Simulation summary

## Sc<sub>2</sub>Ge<sub>2</sub>Te<sub>5</sub> in P-3m1, ordered P-3m1 structure with 43% unlike-atom pairs
DFT (LDA) results
remark: doubtful
D(E) averaged from about 0.4 eV below to about 0.4 eV above E<sub>F</sub>: 0.195 states/eV per atom

## zincblende Si<sub>0.5</sub>Ge<sub>0.5</sub> in F-43m, biaxial ε<sub>∥</sub> = +1.6%, (110) plane
GFN1-xTB (tight binding) results
lowest zone-centre optic mode frequency (negative when imaginary): 311.1 1/cm

## Mg<sub>3</sub>SeTe<sub>2</sub> in P3m1
PBE+D3(BJ) results
ΔH<sub>f</sub>: -0.92 eV atom⁻¹

## LiO<sub>8</sub> in C2/m, biaxial ε<sub>∥</sub> = +1%, (001) plane
PBE+D3(BJ) results
D(E) averaged from about 0.2 eV below to about 0.2 eV above E<sub>F</sub>: 0.383 states/eV per atom
E(ε) − E(0): 0.207 meV atom⁻¹
average in-plane stress (σ<sub>xx</sub> + σ<sub>yy</sub>)/2 (tensile > 0): 0.843 GPa

## Na<sub>3</sub>SbO<sub>3</sub> in I-43m
DFT-PBEsol results
cell length a: 9.477 angstrom
D<sub>calc</sub>: 3.726 g/cc
mean nearest-neighbour distance: 2.143 angstrom
distance from antimony to the closest atom in its first coordination shell: 1.962 angstrom
maximum distance from Sb to its first-shell neighbors: 1.962 angstrom

## Fe2Pt3Co3 in P4mm
DFT-PBEsol results
ΔH<sub>f</sub>: -0.10 eV atom⁻¹

## PdNi3Si4 in Pm
GFN1-xTB (tight binding) results
remark: doubtful: it relaxed to a cell whose proportions differ from the given one's by over 8%
atomic volume: 14.4 A^3/atom

## simple cubic Bi, under an applied pressure of 0.5 GPa
DFT (r2SCAN) results
C<sub>44</sub>: 7.53 GPa

## L12 AuAg3 in Pm-3m
DFT-PBEsol results
bulk modulus K: 133 GPa

## ordered Cd<sub>0.2</sub>Zn<sub>0.8</sub>S in R3m, ε_[0001] = +2.25%, uniaxial
DFT-PBEsol results
cell length a: 3.819 angstrom
lattice parameter c: 48.66 angstrom
D<sub>calc</sub>: 4.330 g/cc
mean nearest-neighbour distance: 2.354 angstrom
distance from cadmium to the closest atom in its first coordination shell: 2.480 angstrom
maximum distance from Cd to its first-shell neighbors: 2.533 angstrom

## ZnSiPBi in R3m, under an applied pressure of 0.5 GPa
PBEsol+D3(BJ) results
remark: doubtful: the k-mesh, or the interpolation on it, may be too coarse
total DOS at the Fermi energy: 0.651 states/eV per atom
average electron speed at the Fermi level: 5.176 10⁵ m/s

## half-Heusler NiHfSi, biaxial ε<sub>∥</sub> = +1.5%, (001) plane
DFT-PBE results
hole conductivity effective mass (directional harmonic mean): 0.562 m_0
E(ε) − E(0): 6.047 meV atom⁻¹
average in-plane stress (σ<sub>xx</sub> + σ<sub>yy</sub>)/2 (tensile > 0): 4.120 GPa